Relaxed structures from a DFT study of the reaction O-Ni(C5H5)* + HCOOH → O-Ni(O2CH)* + CpH (co-reactant's ligand exchange; following O-H* + NiCp2 → O-Ni(C5H5)* + CpH; the grafted Ni is bonded to one O of the surface) on α-cristobalite SiO2(101) with 4.9 single silanols per nm²

They can include metastable forms and reference structures, such as a clean host or a free molecule. Learned potentials proposed many of the starting structures, and made any amorphous part.

A slab (CH16NiO66Si32, net moment 2 μB), relaxed in r2SCAN+rVV10 with the first 40 atoms held:
116
Lattice="12.8567 0 0 -2.0524 12.6918 0 0 0 25" pbc="T T F"
H 7.08 2.814 6
H 3.353 5.987 6
H -0.375 9.16 6
H 8.755 12.333 6
H 1.73 0.184 6.474
H 10.859 3.357 6.474
H 7.132 6.53 6.474
H 3.405 9.703 6.474
O 5.86 1.102 7.332
O 2.133 4.275 7.332
O 11.262 7.448 7.332
O 7.535 10.621 7.332
Si 6.589 2.542 7.355
Si 2.862 5.715 7.355
Si -0.866 8.888 7.355
Si 8.264 12.061 7.355
Si 2.254 0.294 7.843
O 9.266 0.518 7.774
Si 11.383 3.467 7.843
O 5.539 3.691 7.774
Si 7.656 6.64 7.843
O 1.812 6.864 7.774
Si 3.929 9.813 7.843
O 10.942 10.037 7.774
O 0 2.816 7.898
O 9.129 5.989 7.898
O 5.402 9.162 7.898
O 1.675 12.335 7.898
Si 5.232 0.017 8.345
O 2.383 1.84 8.29
Si 1.505 3.19 8.345
O 11.512 5.013 8.29
Si 10.634 6.363 8.345
O 7.785 8.186 8.29
Si 6.907 9.536 8.345
O 4.058 11.358 8.29
O 7.806 2.577 8.414
O 4.078 5.75 8.414
O 0.351 8.923 8.414
O 9.48 12.096 8.414
Si 1.647 8.063 8.847
Si 10.781 11.241 8.849
Si 9.107 1.719 8.856
O 10.408 2.676 8.863
Si 5.375 4.894 8.862
O 6.682 5.843 8.864
O 2.949 9.021 8.865
O -0.771 12.194 8.863
O 1.509 3.877 9.793
O 10.615 6.995 9.832
O 7.007 10.149 9.818
O 5.24 0.622 9.863
O 8.926 1.139 10.349
O 1.415 7.482 10.335
O 5.162 4.36 10.375
O 10.616 10.677 10.355
O 0.083 2.185 11.199
Si 0.827 3.625 11.223
O 5.436 8.54 11.214
Si 6.268 9.93 11.224
Si 4.588 0.414 11.322
O 9.192 5.37 11.329
Si 9.967 6.792 11.299
O 1.722 11.698 11.312
O 5.282 11.198 11.399
O -0.214 4.805 11.568
O 8.97 8.016 11.639
O 3.606 1.628 11.714
Si 9.383 1.347 11.892
Si 5.64 4.576 11.915
Si 1.918 7.653 11.861
Si 11.042 10.914 11.895
O 3.396 7.055 12.041
O 10.876 0.779 12.141
O 7.098 3.932 12.123
O 2.03 9.228 12.244
O -0.354 10.273 12.209
O 9.458 2.913 12.266
O 2.018 3.686 12.302
O 5.759 6.136 12.321
O -1.652 12.48 12.26
Si 12.419 1.172 12.362
Si 8.64 4.298 12.423
O 11.16 6.822 12.393
Si 4.915 7.514 12.367
O 7.373 9.944 12.4
Si 1.207 10.591 12.363
O 5.724 0.326 12.509
Si -0.411 5.91 12.742
Si 5.091 12.122 12.714
O 8.346 0.512 12.812
Si 3.297 2.828 12.777
O 0.886 6.88 12.831
Si 8.728 9.14 12.793
O 9.974 10.174 12.838
O 4.594 3.786 12.875
O -0.19 1.89 13.804
O 5.113 8.197 13.82
O 8.77 4.9 13.918
H 4.957 9.153 13.932
O 1.54 11.22 13.881
O 4.725 11.229 13.978
H 0.737 1.946 14.091
O 2.762 2.238 14.185
H -0.486 4.241 14.237
H 9.648 5.121 14.249
O -0.732 5.17 14.15
O 8.604 8.5 14.266
H 0.785 11.411 14.447
H 7.773 8.071 14.491
Ni 3.227 12.262 14.555
H 3.282 1.702 14.818
O 6.324 0.946 15.708
O 4.154 0.695 15.802
C 5.233 1.271 16.204
H 5.164 2.044 16.978

A slab (CH16NiO66Si32), relaxed in r2SCAN+rVV10 with the first 40 atoms held:
116
Lattice="12.8567 0 0 -2.0524 12.6918 0 0 0 25" pbc="T T F"
H 7.08 2.814 6
H 3.353 5.987 6
H -0.375 9.16 6
H 8.755 12.333 6
H 1.73 0.184 6.474
H 10.859 3.357 6.474
H 7.132 6.53 6.474
H 3.405 9.703 6.474
O 5.86 1.102 7.332
O 2.133 4.275 7.332
O 11.262 7.448 7.332
O 7.535 10.621 7.332
Si 6.589 2.542 7.355
Si 2.862 5.715 7.355
Si -0.866 8.888 7.355
Si 8.264 12.061 7.355
Si 2.254 0.294 7.843
O 9.266 0.518 7.774
Si 11.383 3.467 7.843
O 5.539 3.691 7.774
Si 7.656 6.64 7.843
O 1.812 6.864 7.774
Si 3.929 9.813 7.843
O 10.942 10.037 7.774
O 0 2.816 7.898
O 9.129 5.989 7.898
O 5.402 9.162 7.898
O 1.675 12.335 7.898
Si 5.232 0.017 8.345
O 2.383 1.84 8.29
Si 1.505 3.19 8.345
O 11.512 5.013 8.29
Si 10.634 6.363 8.345
O 7.785 8.186 8.29
Si 6.907 9.536 8.345
O 4.058 11.358 8.29
O 7.806 2.577 8.414
O 4.078 5.75 8.414
O 0.351 8.923 8.414
O 9.48 12.096 8.414
Si 10.781 11.24 8.849
Si 9.104 1.718 8.852
O 10.407 2.671 8.867
Si 5.376 4.893 8.857
O 6.681 5.845 8.864
Si 1.65 8.065 8.854
O 2.953 9.02 8.864
O -0.773 12.193 8.863
O 5.258 0.649 9.829
O 1.546 3.85 9.813
O 10.621 6.994 9.832
O 6.959 10.166 9.822
O 10.583 10.68 10.348
O 8.912 1.136 10.357
O 5.175 4.335 10.361
O 1.444 7.507 10.356
O 0.13 2.152 11.2
Si 4.611 0.39 11.278
Si 0.885 3.585 11.255
O 9.233 5.335 11.32
Si 9.996 6.765 11.304
O 5.496 8.502 11.257
Si 6.278 9.917 11.254
O 1.786 11.659 11.264
O 5.23 11.126 11.51
O 3.597 1.59 11.634
O -0.149 4.772 11.602
O 8.98 7.969 11.668
Si 9.458 1.341 11.864
Si 5.668 4.521 11.896
Si 1.951 7.672 11.885
Si -1.761 10.88 11.87
O 10.932 0.751 12.081
O 7.136 3.887 12.089
O 3.427 7.056 12.064
O -0.297 10.232 12.063
O 9.499 2.887 12.286
O 5.786 6.076 12.314
O 2.078 9.233 12.312
O -1.602 12.441 12.262
O 5.793 0.399 12.393
Si 12.477 1.129 12.357
O 2.049 3.603 12.377
Si 8.667 4.274 12.414
O 11.196 6.79 12.386
Si 4.959 7.458 12.385
O 7.434 9.963 12.386
Si 1.236 10.608 12.375
Si 5.028 12.18 12.723
O 8.465 0.444 12.843
Si 3.356 2.733 12.76
O 4.632 3.717 12.847
Si -0.367 5.896 12.755
O 0.92 6.875 12.841
Si 8.776 9.128 12.791
O 10.047 10.123 12.828
O -0.172 1.863 13.795
O 1.398 11.308 13.841
O 8.78 4.875 13.909
O 5.213 8.089 13.86
H 5.049 9.025 14.031
H 0.716 1.8 14.173
O 2.981 2.028 14.18
H 9.654 5.107 14.245
O -0.705 5.171 14.168
O 5.077 11.498 14.161
H -0.429 4.253 14.274
O 8.625 8.543 14.287
H 3.386 1.176 14.372
H 2.138 11.023 14.384
H 7.779 8.153 14.53
Ni 6.839 12.017 14.473
O 8.673 12.27 14.934
C 8.493 11.397 15.839
O 7.32 10.945 15.972
H 9.316 11.046 16.468

A slab (CH16NiO66Si32, net moment 2 μB), relaxed in r2SCAN+rVV10 with the first 40 atoms held:
116
Lattice="12.8567 0 0 -2.0524 12.6918 0 0 0 25" pbc="T T F"
H 7.08 2.814 6
H 3.353 5.987 6
H -0.375 9.16 6
H 8.755 12.333 6
H 1.73 0.184 6.474
H 10.859 3.357 6.474
H 7.132 6.53 6.474
H 3.405 9.703 6.474
O 5.86 1.102 7.332
O 2.133 4.275 7.332
O 11.262 7.448 7.332
O 7.535 10.621 7.332
Si 6.589 2.542 7.355
Si 2.862 5.715 7.355
Si -0.866 8.888 7.355
Si 8.264 12.061 7.355
Si 2.254 0.294 7.843
O 9.266 0.518 7.774
Si 11.383 3.467 7.843
O 5.539 3.691 7.774
Si 7.656 6.64 7.843
O 1.812 6.864 7.774
Si 3.929 9.813 7.843
O 10.942 10.037 7.774
O 0 2.816 7.898
O 9.129 5.989 7.898
O 5.402 9.162 7.898
O 1.675 12.335 7.898
Si 5.232 0.017 8.345
O 2.383 1.84 8.29
Si 1.505 3.19 8.345
O 11.512 5.013 8.29
Si 10.634 6.363 8.345
O 7.785 8.186 8.29
Si 6.907 9.536 8.345
O 4.058 11.358 8.29
O 7.806 2.577 8.414
O 4.078 5.75 8.414
O 0.351 8.923 8.414
O 9.48 12.096 8.414
Si 10.781 11.24 8.849
Si 9.105 1.719 8.851
O 10.407 2.673 8.866
Si 5.376 4.892 8.857
O 6.68 5.845 8.864
Si 1.649 8.065 8.853
O 2.954 9.019 8.864
O -0.773 12.194 8.863
O 5.264 0.647 9.831
O 1.538 3.84 9.819
O 10.617 6.999 9.831
O 6.96 10.159 9.826
O 10.585 10.675 10.345
O 8.917 1.135 10.351
O 5.174 4.331 10.358
O 1.44 7.507 10.354
O 0.105 2.156 11.219
O 1.785 11.653 11.25
Si 4.608 0.384 11.276
Si 0.875 3.581 11.261
O 9.22 5.341 11.308
Si 9.986 6.769 11.3
O 5.493 8.507 11.27
Si 6.28 9.921 11.261
O 5.242 11.136 11.517
O 3.59 1.584 11.626
O -0.149 4.777 11.605
O 8.965 7.968 11.671
Si 9.439 1.346 11.867
Si 5.664 4.514 11.894
Si 1.947 7.673 11.883
Si 11.096 10.876 11.868
O 10.909 0.74 12.102
O 7.134 3.883 12.091
O 3.422 7.051 12.059
O -0.295 10.235 12.066
O 9.509 2.899 12.268
O 5.782 6.071 12.309
O 2.081 9.233 12.309
O -1.613 12.439 12.256
O 5.775 0.387 12.406
Si 12.455 1.12 12.366
O 2.041 3.591 12.382
Si 8.666 4.277 12.404
O 11.186 6.791 12.383
Si 4.953 7.451 12.385
O 7.433 9.969 12.399
Si 1.239 10.609 12.369
Si 5.039 12.201 12.722
O 8.426 0.493 12.84
Si 3.351 2.722 12.757
O 4.626 3.711 12.842
Si -0.374 5.903 12.753
O 0.913 6.883 12.84
Si 8.776 9.129 12.793
O 10.054 10.109 12.824
O -0.197 1.83 13.817
O 1.405 11.313 13.834
O 8.785 4.881 13.899
O 5.202 8.066 13.867
H 4.996 8.992 14.048
O 5.039 11.465 14.148
H 0.692 1.769 14.191
O 2.989 2.008 14.175
H 9.662 5.102 14.232
O -0.715 5.184 14.17
H 3.364 1.136 14.337
H -0.418 4.275 14.291
O 8.622 8.546 14.293
H 2.184 11.072 14.344
H 7.803 8.092 14.514
Ni 6.757 11.88 14.682
O 8.647 11.878 15.016
C 8.459 11.059 15.984
O 7.289 10.729 16.285
H 9.322 10.664 16.529

A slab (CH16NiO66Si32, net moment 2 μB), relaxed in r2SCAN+rVV10 with the first 40 atoms held:
116
Lattice="12.8567 0 0 -2.0524 12.6918 0 0 0 25" pbc="T T F"
H 7.08 2.814 6
H 3.353 5.987 6
H -0.375 9.16 6
H 8.755 12.333 6
H 1.73 0.184 6.474
H 10.859 3.357 6.474
H 7.132 6.53 6.474
H 3.405 9.703 6.474
O 5.86 1.102 7.332
O 2.133 4.275 7.332
O 11.262 7.448 7.332
O 7.535 10.621 7.332
Si 6.589 2.542 7.355
Si 2.862 5.715 7.355
Si -0.866 8.888 7.355
Si 8.264 12.061 7.355
Si 2.254 0.294 7.843
O 9.266 0.518 7.774
Si 11.383 3.467 7.843
O 5.539 3.691 7.774
Si 7.656 6.64 7.843
O 1.812 6.864 7.774
Si 3.929 9.813 7.843
O 10.942 10.037 7.774
O 0 2.816 7.898
O 9.129 5.989 7.898
O 5.402 9.162 7.898
O 1.675 12.335 7.898
Si 5.232 0.017 8.345
O 2.383 1.84 8.29
Si 1.505 3.19 8.345
O 11.512 5.013 8.29
Si 10.634 6.363 8.345
O 7.785 8.186 8.29
Si 6.907 9.536 8.345
O 4.058 11.358 8.29
O 7.806 2.577 8.414
O 4.078 5.75 8.414
O 0.351 8.923 8.414
O 9.48 12.096 8.414
Si 9.108 1.72 8.854
O 10.407 2.678 8.861
Si 5.379 4.894 8.851
O 6.679 5.851 8.864
Si 1.652 8.064 8.854
O 2.952 9.021 8.864
Si 10.774 11.237 8.853
O -0.775 12.187 8.865
O 5.244 0.622 9.842
O 1.524 3.832 9.825
O 10.661 7.018 9.817
O 6.93 10.181 9.817
O 10.526 10.67 10.344
O 8.932 1.16 10.355
O 5.195 4.337 10.358
O 1.485 7.475 10.352
O 9.163 5.383 11.215
Si 9.966 6.788 11.247
Si 4.587 0.447 11.306
O 0.081 2.173 11.257
Si 0.852 3.597 11.268
O 5.38 8.628 11.263
Si 6.224 10.023 11.25
O 1.643 11.786 11.337
O 5.262 11.274 11.528
O 3.631 1.722 11.589
O -0.17 4.809 11.59
O 8.95 8.001 11.563
Si 9.385 1.401 11.894
Si 5.658 4.586 11.889
Si 1.903 7.734 11.896
Si 11.017 10.861 11.875
O -0.377 10.215 12.048
O 10.854 0.791 12.164
O 9.513 2.978 12.233
O 7.122 3.983 12.173
O 5.777 6.173 12.212
O 3.378 7.149 12.225
O 2.014 9.309 12.212
O -1.702 12.423 12.264
O 5.729 0.434 12.445
Si 12.409 1.13 12.391
O 2.007 3.64 12.402
Si 8.678 4.347 12.371
O 11.115 6.791 12.386
Si 4.927 7.529 12.353
O 7.382 9.983 12.378
Si 1.141 10.659 12.385
Si -0.414 5.932 12.734
Si 8.691 9.105 12.72
O 8.314 0.671 12.842
Si 3.353 2.812 12.75
O 0.843 6.946 12.83
O 9.971 10.084 12.845
Si 5.037 12.294 12.792
O 4.589 3.855 12.855
O 8.927 5.046 13.825
O -0.194 1.806 13.854
O 5.264 8.167 13.858
O 1.311 11.26 13.88
H 6.208 8.096 14.105
O 8.274 8.336 14.104
O 4.924 11.477 14.146
H 0.713 1.755 14.184
O 3.02 2.077 14.164
H 9.833 4.994 14.16
O -0.758 5.206 14.153
H -0.383 4.333 14.309
H 8.686 7.481 14.28
H 3.513 1.28 14.385
H 1.593 10.61 14.542
Ni 4.527 9.85 14.806
O 2.666 9.136 15.179
C 3.142 8.625 16.242
O 4.358 8.773 16.506
H 2.486 8.056 16.913

A slab (CH16NiO66Si32), relaxed in r2SCAN+rVV10 with the first 40 atoms held:
116
Lattice="12.8567 0 0 -2.0524 12.6918 0 0 0 25" pbc="T T F"
H 7.08 2.814 6
H 3.353 5.987 6
H -0.375 9.16 6
H 8.755 12.333 6
H 1.73 0.184 6.474
H 10.859 3.357 6.474
H 7.132 6.53 6.474
H 3.405 9.703 6.474
O 5.86 1.102 7.332
O 2.133 4.275 7.332
O 11.262 7.448 7.332
O 7.535 10.621 7.332
Si 6.589 2.542 7.355
Si 2.862 5.715 7.355
Si -0.866 8.888 7.355
Si 8.264 12.061 7.355
Si 2.254 0.294 7.843
O 9.266 0.518 7.774
Si 11.383 3.467 7.843
O 5.539 3.691 7.774
Si 7.656 6.64 7.843
O 1.812 6.864 7.774
Si 3.929 9.813 7.843
O 10.942 10.037 7.774
O 0 2.816 7.898
O 9.129 5.989 7.898
O 5.402 9.162 7.898
O 1.675 12.335 7.898
Si 5.232 0.017 8.345
O 2.383 1.84 8.29
Si 1.505 3.19 8.345
O 11.512 5.013 8.29
Si 10.634 6.363 8.345
O 7.785 8.186 8.29
Si 6.907 9.536 8.345
O 4.058 11.358 8.29
O 7.806 2.577 8.414
O 4.078 5.75 8.414
O 0.351 8.923 8.414
O 9.48 12.096 8.414
Si 9.106 1.719 8.837
Si 10.778 11.237 8.848
O 10.406 2.676 8.867
Si 5.378 4.892 8.855
O 6.68 5.848 8.863
Si 1.651 8.067 8.853
O 2.954 9.022 8.864
O -0.774 12.191 8.864
O 5.278 0.653 9.825
O 1.519 3.834 9.825
O 10.634 6.995 9.828
O 6.924 10.186 9.823
O 8.934 1.093 10.32
O 10.562 10.652 10.335
O 5.199 4.317 10.355
O 1.47 7.512 10.359
O 1.779 11.685 11.246
Si 4.623 0.402 11.273
O 0.123 2.208 11.321
Si 0.907 3.625 11.303
Si 10.041 6.836 11.32
O 5.574 8.513 11.314
Si 6.334 9.94 11.3
O 9.2 5.456 11.404
O 3.615 1.611 11.611
O -0.093 4.836 11.66
O 9.058 8.069 11.652
O 5.282 11.122 11.665
Si 9.509 1.385 11.794
Si -1.732 10.873 11.836
Si 5.727 4.489 11.879
Si 2.009 7.7 11.875
O 3.487 7.081 12.04
O -0.278 10.182 11.979
O 10.933 0.699 12.07
O 9.635 2.95 12.098
O 7.204 3.855 12.056
O -1.553 12.443 12.164
O 5.847 6.048 12.288
O 2.122 9.265 12.292
Si 1.235 10.614 12.327
O 5.785 0.388 12.397
Si 12.479 1.091 12.382
O 2.113 3.636 12.38
Si 8.735 4.267 12.383
O 11.259 6.852 12.372
Si 5.023 7.43 12.39
O 7.512 10.019 12.392
O 8.389 0.701 12.795
Si 3.401 2.74 12.758
O 4.704 3.695 12.847
Si -0.304 5.979 12.799
Si 8.837 9.183 12.814
Si 5.072 12.265 12.782
O 1.001 6.931 12.866
O 10.108 10.178 12.874
O 1.375 11.366 13.769
O 12.58 1.629 13.902
O 8.998 4.72 13.92
O 5.28 7.982 13.899
H 5.03 8.881 14.131
H 0.591 1.883 14.237
O 3.051 2.023 14.174
H 3.41 1.14 14.317
O -0.522 5.345 14.268
O 8.667 8.539 14.282
O 5.227 11.863 14.316
H 9.034 3.981 14.547
H 11.429 5.094 14.475
H 7.834 8.1 14.479
H 1.31 10.837 14.568
Ni 8.33 0.632 14.699
O 9.228 2.193 15.336
C 8.933 1.782 16.507
O 8.301 0.693 16.572
H 9.21 2.345 17.402

A slab (CH16NiO66Si32), relaxed in r2SCAN+rVV10 with the first 40 atoms held:
116
Lattice="12.8567 0 0 -2.0524 12.6918 0 0 0 25" pbc="T T F"
H 7.08 2.814 6
H 3.353 5.987 6
H -0.375 9.16 6
H 8.755 12.333 6
H 1.73 0.184 6.474
H 10.859 3.357 6.474
H 7.132 6.53 6.474
H 3.405 9.703 6.474
O 5.86 1.102 7.332
O 2.133 4.275 7.332
O 11.262 7.448 7.332
O 7.535 10.621 7.332
Si 6.589 2.542 7.355
Si 2.862 5.715 7.355
Si -0.866 8.888 7.355
Si 8.264 12.061 7.355
Si 2.254 0.294 7.843
O 9.266 0.518 7.774
Si 11.383 3.467 7.843
O 5.539 3.691 7.774
Si 7.656 6.64 7.843
O 1.812 6.864 7.774
Si 3.929 9.813 7.843
O 10.942 10.037 7.774
O 0 2.816 7.898
O 9.129 5.989 7.898
O 5.402 9.162 7.898
O 1.675 12.335 7.898
Si 5.232 0.017 8.345
O 2.383 1.84 8.29
Si 1.505 3.19 8.345
O 11.512 5.013 8.29
Si 10.634 6.363 8.345
O 7.785 8.186 8.29
Si 6.907 9.536 8.345
O 4.058 11.358 8.29
O 7.806 2.577 8.414
O 4.078 5.75 8.414
O 0.351 8.923 8.414
O 9.48 12.096 8.414
Si 9.107 1.719 8.836
Si 10.777 11.237 8.848
O 10.405 2.676 8.867
Si 5.378 4.892 8.855
O 6.68 5.848 8.864
Si 1.651 8.067 8.853
O 2.954 9.022 8.864
O -0.775 12.191 8.863
O 5.279 0.653 9.825
O 1.518 3.834 9.825
O 10.633 6.992 9.83
O 6.925 10.186 9.823
O 8.934 1.092 10.318
O 10.561 10.652 10.334
O 5.201 4.315 10.354
O 1.47 7.513 10.359
O 1.78 11.687 11.247
Si 4.625 0.404 11.273
O 0.117 2.209 11.318
Si 0.903 3.625 11.302
Si 10.04 6.834 11.322
O 5.573 8.515 11.314
Si 6.335 9.941 11.3
O 9.198 5.456 11.411
O 3.618 1.613 11.612
O -0.095 4.837 11.659
O 9.058 8.069 11.652
O 5.284 11.123 11.667
Si 9.505 1.382 11.794
Si -1.732 10.873 11.834
Si 5.726 4.491 11.879
Si 2.009 7.702 11.875
O 3.486 7.083 12.042
O -0.278 10.184 11.973
O 10.929 0.698 12.072
O 9.631 2.947 12.099
O 7.201 3.853 12.062
O -1.555 12.444 12.161
O 5.848 6.051 12.283
O 2.122 9.268 12.292
Si 1.234 10.617 12.327
O 5.787 0.389 12.398
Si 12.476 1.091 12.38
O 2.108 3.632 12.381
Si 8.733 4.265 12.388
O 11.258 6.852 12.374
Si 5.024 7.431 12.39
O 7.512 10.02 12.394
O 8.391 0.696 12.797
Si 3.399 2.741 12.759
O 4.698 3.702 12.847
Si -0.304 5.98 12.8
Si 8.838 9.183 12.814
Si 5.072 12.265 12.786
O 1 6.933 12.866
O 10.109 10.178 12.873
O 1.37 11.369 13.769
O 12.578 1.631 13.899
O 8.996 4.716 13.926
O 5.284 7.98 13.899
H 5.027 8.877 14.134
H 0.59 1.882 14.234
O 3.053 2.022 14.175
H 3.407 1.137 14.312
O -0.518 5.346 14.269
O 8.665 8.54 14.283
O 5.206 11.858 14.322
H 11.437 5.083 14.477
H 7.828 8.106 14.477
H 9.033 3.98 14.557
H 1.314 10.838 14.566
Ni 8.335 0.612 14.735
O 9.219 2.205 15.377
C 8.942 1.793 16.554
O 8.333 0.698 16.65
H 9.225 2.373 17.437

A slab (CH16NiO66Si32, net moment 2 μB), relaxed in r2SCAN+rVV10 with the first 40 atoms held:
116
Lattice="12.8567 0 0 -2.0524 12.6918 0 0 0 25" pbc="T T F"
H 7.08 2.814 6
H 3.353 5.987 6
H -0.375 9.16 6
H 8.755 12.333 6
H 1.73 0.184 6.474
H 10.859 3.357 6.474
H 7.132 6.53 6.474
H 3.405 9.703 6.474
O 5.86 1.102 7.332
O 2.133 4.275 7.332
O 11.262 7.448 7.332
O 7.535 10.621 7.332
Si 6.589 2.542 7.355
Si 2.862 5.715 7.355
Si -0.866 8.888 7.355
Si 8.264 12.061 7.355
Si 2.254 0.294 7.843
O 9.266 0.518 7.774
Si 11.383 3.467 7.843
O 5.539 3.691 7.774
Si 7.656 6.64 7.843
O 1.812 6.864 7.774
Si 3.929 9.813 7.843
O 10.942 10.037 7.774
O 0 2.816 7.898
O 9.129 5.989 7.898
O 5.402 9.162 7.898
O 1.675 12.335 7.898
Si 5.232 0.017 8.345
O 2.383 1.84 8.29
Si 1.505 3.19 8.345
O 11.512 5.013 8.29
Si 10.634 6.363 8.345
O 7.785 8.186 8.29
Si 6.907 9.536 8.345
O 4.058 11.358 8.29
O 7.806 2.577 8.414
O 4.078 5.75 8.414
O 0.351 8.923 8.414
O 9.48 12.096 8.414
Si 9.106 1.72 8.833
Si 10.778 11.237 8.847
O 10.406 2.676 8.867
Si 5.377 4.891 8.856
O 6.68 5.847 8.864
Si 1.651 8.066 8.853
O 2.954 9.022 8.864
O -0.774 12.191 8.864
O 5.285 0.65 9.827
O 1.525 3.835 9.825
O 10.631 6.986 9.832
O 6.921 10.186 9.825
O 8.925 1.089 10.31
O 10.566 10.65 10.334
O 5.197 4.314 10.354
O 1.467 7.512 10.359
Si 4.655 0.395 11.285
O 0.153 2.191 11.32
Si 0.923 3.614 11.305
Si 10.053 6.809 11.328
O 5.602 8.487 11.307
Si 6.343 9.924 11.304
O 1.823 11.67 11.265
O 9.24 5.415 11.422
O 3.634 1.591 11.631
O -0.087 4.815 11.67
O 9.058 8.032 11.67
O 5.277 11.081 11.701
Si 9.514 1.346 11.783
Si -1.714 10.859 11.831
Si 5.738 4.476 11.876
Si 2.019 7.685 11.873
O 10.954 0.672 12.018
O 7.212 3.833 12.034
O 3.5 7.065 12.015
O -0.256 10.174 11.956
O 9.632 2.906 12.126
O -1.534 12.426 12.175
O 5.862 6.032 12.292
O 2.134 9.245 12.306
Si 1.254 10.6 12.332
O 5.829 0.4 12.399
Si 12.487 1.071 12.365
O 2.131 3.627 12.38
Si 8.74 4.233 12.395
O 11.28 6.847 12.37
Si 5.034 7.411 12.381
O 7.532 10.009 12.389
O 8.46 0.605 12.795
Si 3.416 2.729 12.767
Si -0.292 5.964 12.804
Si 8.852 9.165 12.814
Si 5.094 12.249 12.803
O 4.718 3.686 12.851
O 1.021 6.905 12.868
O 10.13 10.153 12.867
O 1.37 11.347 13.778
O 12.534 1.606 13.892
O 8.966 4.698 13.932
O 5.27 7.97 13.891
H 4.975 8.857 14.121
O 3.063 2.022 14.188
H 3.406 1.133 14.325
H 0.529 1.878 14.252
O -0.523 5.335 14.274
O 8.677 8.549 14.295
O 5.168 11.825 14.343
H 11.423 5.098 14.478
H 7.856 8.085 14.485
H 8.866 3.988 14.589
H 1.299 10.813 14.573
Ni 8.534 0.365 14.843
O 8.807 2.257 15.451
C 9.043 1.786 16.613
O 9 0.547 16.798
H 9.279 2.469 17.437
